Q: What does HSE06 give for a vacancy on the gallium sublattice in gallium monophosphide (GaP) (charge 0, spin 3/2, about Td symmetry, nucleus: Ga with 4 P at 2.36 to 2.38 Å, 2.36 Å from the atom with the most spin, mean of 12 alike) (remark: the isotropic part lacks core polarization)?
A: The gallium-69 hyperfine parameter along the principal axis of weakest coupling is -7.38 MHz, the ⁶⁹Ga A-tensor eigenvalue of intermediate magnitude is -12.0 MHz and the ⁶⁹Ga A-tensor eigenvalue of largest magnitude is -12.8 MHz.

Q: What does HSE06 give for a gallium antisite on the nitrogen site in gallium mononitride (GaN) (charge +1, spin 3/2, about C3v symmetry, nucleus: Ga with 4 Ga at 2.33 to 2.34 Å, part of the defect and with the most spin) (remark: the isotropic part lacks core polarization)?
A: The gallium-69 hyperfine parameter along the principal axis of weakest coupling is -126 MHz, the ⁶⁹Ga A-tensor eigenvalue of intermediate magnitude is -127 MHz and the ⁶⁹Ga A-tensor eigenvalue of largest magnitude is -127 MHz.

Task: estimate the HSE06 result for a pair made of substitutional tin on the gallium site and an interstitial fluorine atom in indium gallium zinc oxide (InGaZnO4) (P2/m, #10) (Ga and Zn ordered in rows, charge +1, spin 1/2, about Cs symmetry, nucleus: Ga with 4 O at 1.81 to 1.86 Å, 1.81 Å from the atom with the most spin) (remark: the isotropic part lacks core polarization).
Answer: gallium-69 hyperfine parameter along the principal axis of weakest coupling -73.4 MHz, ⁶⁹Ga A-tensor eigenvalue of intermediate magnitude -76.7 MHz and ⁶⁹Ga A-tensor eigenvalue of largest magnitude -77.9 MHz

Task: estimate the HSE06 result for a pair made of a vacancy on the gallium sublattice and a vacancy on the oxygen sublattice in β-gallium sesquioxide (charge 0, spin 1/2, on the Ga site with 4 O at a mean 1.84 Å and the O site with 3 Ga at a mean 1.91 Å, about Cs symmetry, nucleus: Ga with 4 O at 1.81 to 1.89 Å, 3.29 Å from the atom with the most spin, mean of 2 alike) (remark: the isotropic part lacks core polarization).
Answer: gallium-69 hyperfine parameter along the principal axis of weakest coupling -1.59 MHz, ⁶⁹Ga A-tensor eigenvalue of intermediate magnitude -2.77 MHz and ⁶⁹Ga A-tensor eigenvalue of largest magnitude -2.98 MHz

Task: estimate the HSE06 result for substitutional gallium on the hafnium site in ordered Hf0.5Zr0.5O2 (Pc, #7) (polar orthorhombic phase, Hf and Zr in alternate (001) planes, charge -2, spin 1/2, about C1 symmetry, nucleus: Ga with 3 O at 1.96 to 2.12 Å, part of the defect and with the most spin) (remark: this charge is never the stable one; the isotropic part lacks core polarization).
Answer: gallium-69 hyperfine parameter along the principal axis of weakest coupling 7657 MHz, ⁶⁹Ga A-tensor eigenvalue of intermediate magnitude 7658 MHz and ⁶⁹Ga A-tensor eigenvalue of largest magnitude 7774 MHz